Calculated properties

Crystal  System  Theory  Remark  Result
amorphous phase of In-Ga-Zn-O with 3:1:1 cation stoichiometry  O atom (bonded to 3 In; to 3 In and 1 Zn without the defect; 2.49 Å from the defect) at an O vacancy (charge +2; the missing O was bonded to 2 In and 1 Ga; nearest metals Ga at 1.9 Å, In at 2.2 Å, In at 2.2 Å, In at 3.4 Å and In at 3.8 Å)  LAK on r2SCAN geometries  such values missed their lab check; a learned potential made the glass; includes a lasting rearrangement of the glass  quadrupole coupling C_Q of ¹⁷O -2.81 MHz
a free-standing (110) film of 8 cation layers cut from monoclinic (P21/c) ZrO2  with 3 × (O replaced by 2 F) on each face per 39 Å² cell  r2SCAN+rVV10  not checked against measurements  mean bond length in cation layer 1 (counted from the surface, mean of both faces) 2.064 Å; mean bond length in cation layer 2 (counted from the surface, mean of both faces) 2.146 Å; mean bond length in cation layer 3 (counted from the surface, mean of both faces) 2.138 Å; mean bond length in cation layer 4 (counted from the surface, mean of both faces) 2.143 Å
parallel-plate capacitor of wurtzite-type Al₀.₆₇Sc₀.₃₃N(0001) with both Pt(111) plates grounded  8 cation planes thick, ordered alloy with zigzag chains of the rarer cation, fcc Pt strained to fit the film, abrupt single-domain model, with 1/3 N removed and 1/3 O added for each outermost cation at its top interface, polarized away from the top interface, planes counted from the interface that the polarization points away from  r2SCAN+rVV10  not checked against measurements  density of states at the Fermi level in cation plane 1 0.020 per eV per cation; density of states at the Fermi level in cation plane 2 0.0024 per eV per cation; density of states at the Fermi level in cation plane 3 0.00032 per eV per cation; density of states at the Fermi level in cation plane 4 8.2e-05 per eV per cation; density of states at the Fermi level in cation plane 5 0.00035 per eV per cation; density of states at the Fermi level in cation plane 6 0.00084 per eV per cation
aniline adsorbed on bare Si(100), with buckled dimers (p(2×2))  coverage 0.85 per nm², intact  rev-vdW-DF2//r2SCAN+rVV10  the same calculation in r2SCAN+rVV10 missed its lab check  adsorption energy (negative if bound) -1.86 eV